a free-standing (010) film of 6 cation layers cut from antipolar orthorhombic (Pbca) ZrO2, indexed on a 10.1 × 5.3 × 5.1 Å cell, at +1.5% biaxial strain, bare / r2SCAN+rVV10 (remark: not checked against measurements) / surface energy (mean of both faces, relative to the equally strained crystal) 1.8 J/m2 / energy relative to the bulk monoclinic (P21/c) phase without strain 541.0 meV per cation / energy of the equally strained crystal that it was cut from relative to the bulk monoclinic (P21/c) phase without strain 39.8 meV per cation / magnitude of the difference between its faces' vacuum levels 0.00 eV
Pbcn HfO₂ (111) slab in vacuum (5 cation layers), bare slab, Miller indices for a 4.9 × 5.7 × 5.2 Å cell / r2SCAN on r2SCAN+rVV10 geometries (remark: not checked against measurements) / surface energy (mean of both faces) 1.5 J/m2 / energy relative to the bulk monoclinic (P21/c) phase 539.5 meV per cation / energy of the crystal that it was cut from relative to the bulk monoclinic (P21/c) phase 92.7 meV per cation / magnitude of the difference between its faces' vacuum levels 0.00 eV
Pca2_1 Hf₀.₅Zr₀.₅O₂ (100) slab in vacuum (6 cation layers), polar axis c, Hf and Zr in alternate planes, with 1 × (3 O replaced by 2 N) on each face per 26 Å² cell / LDA on r2SCAN+rVV10 geometries (remark: not checked against measurements) / surface energy (mean of both faces, relative to the crystal and free NH3 and H2O at 0 K) 5.2 J/m2 / energy relative to the bulk monoclinic (P21/c) phase and free NH3 and H2O at 0 K 1434.1 meV per cation / energy of the crystal that it was cut from relative to the bulk monoclinic (P21/c) phase 43.3 meV per cation / energy change from the bare film (per 3 O replaced by 2 N, taking up NH3 and giving off H2O, negative if favorable) 5.445 eV / vacuum level at the polarization's positive face minus that at its negative face -0.24 eV